1. TiWSi₄ [P4/nmm]: HSE06 (remark: doubtful: it includes the strain energy of another functional's geometry) formation energy from the elements -0.38 eV atom⁻¹
2. Li₂PbSnS₂Se₂ [P-42m], P2 atomic arrangement with 67% mixed pairs: r2SCAN+rVV10 (remark: doubtful: it includes the strain energy of another functional's geometry) formation energy from the elements -0.93 eV atom⁻¹
3. PdAuCu₃In [P3m1]: r²SCAN formation energy from the elements -0.12 eV atom⁻¹
4. Na2SnMoN4 [I-4]: RPA@r2SCAN formation energy from the elements -0.19 eV atom⁻¹
5. BaAl₂NbO₆ [I-42m]: LAK (remark: doubtful: it includes the strain energy of another functional's geometry) formation energy from the elements -2.81 eV atom⁻¹
6. BiInSb₂Te₆ [C2], C2 atomic arrangement with 58% mixed pairs: r²SCAN (remark: doubtful: it includes the strain energy of another functional's geometry) formation energy from the elements -0.08 eV atom⁻¹
7. Fe₄CoNi₂ [Fmm2]: r²SCAN formation energy from the elements -0.05 eV atom⁻¹
8. Ni₄VSi₃ [Cmm2]: r²SCAN formation energy from the elements -0.31 eV atom⁻¹
9. Y₄Ir₇Ge₆ [Im-3m]: PBEsol formation energy from the elements -0.90 eV atom⁻¹
10. Sc₃Ru₄Sb [R-3m]: RPA@r2SCAN formation energy from the elements -0.57 eV atom⁻¹
11. copper molybdate-III: PBEsol (remark: not the ground state) formation energy from the elements -1.49 eV atom⁻¹; vs experiment: formation enthalpy -226.6 kcal/mol, or -1.638 eV/atom
12. BeZn₅S₅Se [P3m1]: PET-OMAD-S (machine-learned potential) formation energy from the elements -0.81 eV atom⁻¹
13. Ru₄Co₂MnNi [Amm2]: PET-OMat-S (machine-learned potential) formation energy from the elements 0.06 eV atom⁻¹
14. ZrGaCd₂ [I4/mmm]: PET-OMAD-S (machine-learned potential) formation energy from the elements -0.19 eV atom⁻¹
15. ZrMnRh₂ [P4/mmm]: PBEsol formation energy from the elements -0.55 eV atom⁻¹
16. Ti₃Te₂Se [C2/m]: LDA (remark: doubtful: it includes the strain energy of another functional's geometry) formation energy from the elements -0.88 eV atom⁻¹
17. Au₂CuIn [I4/mmm]: rSCAN formation energy from the elements -0.11 eV atom⁻¹
18. HgGa₄P₄Te [R3m]: AM05 (remark: doubtful: it includes the strain energy of another functional's geometry) formation energy from the elements -0.27 eV atom⁻¹
19. IrIn₂ [Fm-3m]: LAK formation energy from the elements -0.33 eV atom⁻¹
20. La₃Zr₃Pd₈ [R3]: PET-OMAD-S (machine-learned potential) formation energy from the elements -0.70 eV atom⁻¹
21. Cd₅Hg₂S₇ [R3m]: r²SCAN formation energy from the elements -0.62 eV atom⁻¹
22. ordered Sb₂S₀.₅Se₂.₅ [C2/m]: r2SCAN-L (remark: doubtful: it includes the strain energy of another functional's geometry) formation energy from the elements -0.20 eV atom⁻¹
23. Ca₂Zn₇Al [P-4m2]: HSE06 formation energy from the elements -0.21 eV atom⁻¹
24. Pu2Ni [P-62m]: PET-OMat-S (machine-learned potential) (remark: not the ground state) formation energy from the elements -0.11 eV atom⁻¹